Simulation summary

* interstitial H inside the layer in free-standing monolayer GaS: rev-vdW-DF2 (remark: such values missed their lab check) transition level above valence band (+1/-1) 1.40 eV, transition level below conduction band (+1/-1) 1.03 eV, transition level relative to the vacuum level (+1/-1) -5.05 eV
* vitreous Ta2O5, one Ne atom, at one cell's bottleneck, in a ring of 5 Ta and 5 O atoms, centred 1.72 Å from the nearest atom of the undisturbed glass, closest contact Ne to O 2.23 Å: r2SCAN on r2SCAN+rVV10 geometries (remark: not checked against measurements; a learned potential made the glass; the top is approximate, as no saddle converged) barrier to permeation (highest point of the easiest path through the glass, relative to the free gas) 1.48 eV, barrier to diffusion (highest point of the easiest path through the glass, relative to the lowest site) 1.46 eV
* α-Ga2O3:Nb (R-3c) with Nb_Ga on 6.25% of Ga sites, 2.6×10²¹ cm⁻³, without spin-orbit coupling, periodic arrangement of neutral dopant atoms, undoped bulk r2SCAN cell dimensions: TASK on r2SCAN geometries (remark: not checked against measurements) mean energy of the majority-spin Nb d level in the conduction band (above the valence band edge) 5.43 eV, bottom of the majority-spin Nb d level in the conduction band (above the valence band edge) 5.35 eV, top of the majority-spin Nb d level in the conduction band (above the valence band edge) 5.55 eV, filling of the majority-spin Nb d level in the conduction band 0.0 %, share on Nb of the majority-spin Nb d level in the conduction band 78 %
* GaN (10-10) slab with every top Ga bonded to one NH2 and every top N to one H, after swapping 1.0 NH2/nm² for Cl, surface unit cell of 0.99 nm²: r2SCAN+rVV10 mean Bader charge (added Cl bonded to 1 Ga) -0.67 e, mean Cl-Ga bond length (added Cl bonded to 1 Ga) 2.226 Å
* NH2/NH-terminated β-Si3N4(0001) (6.0 and 6.0 nm⁻², respectively), reaction N-H* + B(OMe)3 → N-B(OMe)2* + MeOH (first ligand exchange), 1.50 nm² surface cell: HSE06-D3(BJ)//r2SCAN+rVV10 lowest unoccupied level of the slab (after the step, with any gaseous product gone, relative to vacuum) -0.72 eV
* amorphous HfO2 with 6.7 OH per nm², then modified (OH replaced by Cl: 3.3 per nm²), recoil ejection of Hf from the surface, kick along the outward normal to the Hf atom, which has 5 Hf-O and 2 Hf-Cl bonds to the surface and lies 3.39 Å below the highest atom, 1.19 nm² cell at 0 K, one trajectory after a recoil of 15.57 eV, the departing fragment being the kicked atoms with any ligands that hung on them, less any that have broken away: r2SCAN molecular dynamics (remark: may be off, as the trajectory didn't conserve energy well; a learned potential made the glass) magnetic moment within the departing fragment's atomic spheres (at 494.31 fs) 0.00 μB, magnetic moment within the departing fragment's atomic spheres (at 556.88 fs) 0.00 μB
* reaction step from WCl5* and AlH3Cl* to WHCl5* and AlH2Cl* on the W(110) facet: r2SCAN+rVV10//rev-vdW-DF2 (remark: the same calculation in rev-vdW-DF2 missed its lab check; the path's real top is probably higher; only an estimate, as no saddle converged; the top lies below the separated reactants or products) activation barrier from the separately adsorbed reactants 0.93 eV
* tin adatom on molybdenum (100): transition-state theory on RPBE with PBEsol's prefactor (remark: the same calculation in r2SCAN+rVV10 missed its lab check on barriers; the prefactor is assumed, and may be tenfold off) rate per path of exchange with a surface atom (25 °C) 2.2e-12 s⁻¹, rate per path of exchange with a surface atom (100 °C) 1.5e-07 s⁻¹, rate per path of exchange with a surface atom (250 °C) 0.050 s⁻¹, rate per path of exchange with a surface atom (400 °C) 57 s⁻¹
* amorphous Ga-Zn oxide (Ga:Zn = 1:5), Ga atom (neighbours O at 1.81, 1.82, 1.88 and 1.90 Å; nearest metal Zn at 2.83 Å; 3.18 Å from the defect) at an O vacancy (charge +1; the missing O was bonded to 1 Ga and 3 Zn; nearest metals Ga at 1.7 Å, Zn at 2.0 Å, Zn at 2.6 Å, Zn at 2.8 Å and Ga at 3.2 Å): r²SCAN (remark: a learned potential made the glass; this form is never the stable one in HSE06) net s spin on the atom (in its PAW sphere) -0.001 electrons, net p spin on the atom (in its PAW sphere) -0.002 electrons, net d spin on the atom (in its PAW sphere) 0.001 electrons
* Al(CH3CH(CH2)CH3)3 adsorbed on Al/Ru-terminated RuAl(110): rev-vdW-DF2 longest C-C bond length within the adsorbate 1.55 Å, longest C-H bond length within the adsorbate 1.15 Å
* diamond(111), with one H on each top C atom, band of the rock of CH3 bonded to N (mixed with the antisymmetric Hf-N stretch of N bonded to two C and Hf; the 4th highest in wavenumber of 4 such; 3 modes per cell) at the reacting site after the step C-H* + Hf(NMe2)4 → C-Hf(NMe2)3* + HNMe2, 0.9 nm² cell: r2SCAN+rVV10 (remark: the product may have lower forms) harmonic wavenumber (intensity-weighted mean) 536 cm-1, harmonic wavenumber with D in place of H 470 cm-1
* Si(100)-(2×1), with one H on each dimer atom, etch step (*Si)2(*SiH)SiH + F2(g) → (*Si)(*SiH)SiHF + *SiF (F2 breaking the Si-Si back bond; doped with P; P in place of a subsurface Si, two bonds from the site), 1.18 nm² cell: HSE06-D3(BJ)//r2SCAN+rVV10 (remark: for very heavy doping, and the dopant's effect is uncertain by about 0.1 eV; its electronic state is in doubt; its k-points omit Γ, so the gap may be too wide) calculated gap of the thin slab with its surface states (after the step, with any gaseous product gone) 0.22 eV, highest occupied level of the slab (after the step, with any gaseous product gone, relative to vacuum) -3.80 eV, lowest unoccupied level of the slab (after the step, with any gaseous product gone, relative to vacuum) -3.58 eV
* InGaZnO4, recoiling O atom, layered, Ga/Zn-ordered structure, axes b < a < c, bonded to 1 Ga and 3 In, 182-atom cell at 0 K, kicked about 3° off [100], 62° from pointing at a bonded neighbour, on a line that passes 0.9 Å from the In atom 3.9 Å ahead, one trajectory after a recoil of 14.3 eV: PBEsol on r2SCAN geometries (remark: not checked against measurements; may depend on the k-points and the cell's size) energy stored in the relaxed damage 4.97 eV
* gaseous SiCl3(hfac)⁻, doublet, anion of: trichloro(hexafluoroacetylacetonato)silane: ωB97X-D3(BJ) Hirshfeld charge on the Si atom 0.40 e, least positive Hirshfeld charge on one Cl atom -0.29 e, most positive Hirshfeld charge on one Cl atom -0.20 e, Hirshfeld charge on the hexafluoroacetylacetonato ligand -0.72 e, Hirshfeld spin population on the Si atom 0.02, Hirshfeld spin population on each Cl atom 0.00
* amorphous multicomponent oxide with In, Ga and Zn cations in a mole ratio of 2:3:1, O atom (neighbours Ga at 1.86 Å (which has 5 O), Ga at 1.87 Å (4 O), Ga at 1.93 Å (5 O)), quenched sample no. 4, free of defects, convolved with a 1 eV broadening function, energies calibrated on the observed peak of ZnO: r2SCAN with half a core hole (remark: not checked against measurements; a learned potential made the glass) peak cross-section of the O K-edge absorption (1st of 2 peaks) 1.63 Mb, peak cross-section of the O K-edge absorption (2nd of 2 peaks) 0.54 Mb
* zinc-blende GaP (space group #216), Rh-on-Ga substitution, ground-state structure at each charge state q: DD-r2SCAN (remark: not checked against measurements) relaxation volume (charge +1, Fermi level at the valence band top) -3.3 Å³, relaxation volume (charge +1, Fermi level at the conduction band bottom) -6.1 Å³, slope of the formation energy with tensile biaxial strain in the (001) plane (charge +1, Fermi level at the valence band top, minimum over orientations) -16 meV/%, slope of the formation energy with tensile biaxial strain in the (001) plane (charge +1, Fermi level at the valence band top, maximum over orientations) 40 meV/%, slope of the formation energy with tensile strain under uniaxial stress along [110] (charge +1, Fermi level at the valence band top, minimum over orientations) -44 meV/%, slope of the formation energy with tensile strain under uniaxial stress along [110] (charge +1, Fermi level at the valence band top, maximum over orientations) 28 meV/%